DFT results

## dizirconium silicide (Zr2Si) (I4/mcm), Zr-site Mg, site fraction 1/16
DFT-PBEsol results
density of states within about 0.4 eV of the Fermi level: 0.666 states/eV per atom

## Mg9AgIn2 (P4/mmm), Sn substituting for In, 1 in 8
DFT-HSE06 results
density of states within about 0.4 eV of the Fermi level: 0.357 states/eV per atom

## Ca2Pt3PdZn4 (C222), Zn-site Cu (site 2 of 3), site fraction 1/12
DFT-HSE06 results
density of states within about 0.4 eV of the Fermi level: 0.229 states/eV per atom

## NbWV2S8 (Imm2), S-site P (site 2 of 4), site fraction 1/16
DFT-r2SCAN results
density of states within about 0.4 eV of the Fermi level: 0.351 states/eV per atom
spin polarisation near the Fermi level: 6.13 %
net spin moment of the cell: 2.861 μB
largest spin moment on one atom: 1.050 μB

## Sc2SnO2 (I4/mmm)
DFT-HSE06 results
density of states within about 0.4 eV of the Fermi level: 0.106 states/eV per atom

## ordered Ti3Mo0.5W0.5Fe2 (I4/mmm)
DFT-PBEsol results
density of states within about 0.4 eV of the Fermi level: 0.707 states/eV per atom
energy of mixing from Ti3MoFe2 and Ti3WFe2 in the P4/mmm structure: 1.670 meV/atom

## IrIn3 (P42/mnm), Hg substituting for In (2-fold site), 1 in 24
DFT (LDA) results
density of states within about 0.4 eV of the Fermi level: 0.341 states/eV per atom

## La2GaTe (Cmcm), Ga-site Cd, site fraction 1/8
r2SCAN+SOC results
density of states within about 0.4 eV of the Fermi level: 0.739 states/eV per atom

## Zr2PbC MAX phase, neutral C vacancy defect, 32 atoms per supercell
DFT-HSE06 results
density of states within about 0.4 eV of the Fermi level: 0.420 states/eV per atom

## ordered Zr0.75Ti0.25N (C2/m), N-site O (next to 2 Ti and 4 Zr), x_O = 12.5%
AM05 results
density of states within about 0.4 eV of the Fermi level: 0.361 states/eV per atom

## V3Cr5 (P4/mmm), neutral Cr vacancy defect (next to 9 Cr and 5 V), 32 atoms per supercell
r2SCAN+rVV10 results
density of states within about 0.4 eV of the Fermi level: 0.814 states/eV per atom

## Zr5NiSb3 (P6_3/mcm), Ni-site Au, site fraction 1/4
DFT-r2SCAN results
density of states within about 0.4 eV of the Fermi level: 0.597 states/eV per atom

## TaMo3 (P4/mmm)
DFT-PBEsol results
density of states within about 0.4 eV of the Fermi level: 0.512 states/eV per atom

## HfNi2Si2 (I4/mmm), Si-site Ge, site fraction 1/18
DFT-r2SCAN results
density of states within about 0.4 eV of the Fermi level: 0.508 states/eV per atom

## Hf2TaAu (P4/mmm), Mo substituting for Ta, 1 in 8
mTASK results
density of states within about 0.4 eV of the Fermi level: 0.806 states/eV per atom

## LaVNiP2 (I-4m2), Sr substituting for La, 1 in 5
DFT-HSE06 results
density of states within about 0.4 eV of the Fermi level: 0.210 states/eV per atom
spin polarisation near the Fermi level: 72.79 %
net spin moment of the cell: 8.915 μB
largest spin moment on one atom: 1.821 μB

## Ge9C (R3m), Ga substituting for Ge (site 8 of 9), 1 in 36
DFT-PBEsol results
density of states within about 0.4 eV of the Fermi level: 0.119 states/eV per atom

## Mg2Pd3Sn3 (P6_3/mcm)
HSEsol results
density of states within about 0.4 eV of the Fermi level: 0.274 states/eV per atom

## neptunium mononitride (NpN) (Fm-3m), neutral Np vacancy defect, 32 atoms per supercell
DFT-r2SCAN results
density of states within about 0.4 eV of the Fermi level: 1.150 states/eV per atom
spin polarisation near the Fermi level: 62.58 %
largest spin moment on one atom: 3.329 μB

## NaBi2 (Fd-3m), K substituting for Na, 25% K
DFT-PBEsol results
remark: doubtful
density of states within about 0.4 eV of the Fermi level: 0.411 states/eV per atom

## Rh3GeBi2 (Cm), Cd substituting for Bi, 1 in 12
HISS results
density of states within about 0.4 eV of the Fermi level: 0.363 states/eV per atom

## Mo2GaC (R3m), F substituting for C, 1 in 7
DFT-PBEsol results
density of states within about 0.4 eV of the Fermi level: 0.554 states/eV per atom

## BaAg2ZnF8 (P-1)
DFT-HSE06 results
density of states within about 0.4 eV of the Fermi level: 0.371 states/eV per atom

## TaMo2Si2C5 (P3m1)
vdW-DF-cx results
density of states within about 0.4 eV of the Fermi level: 0.505 states/eV per atom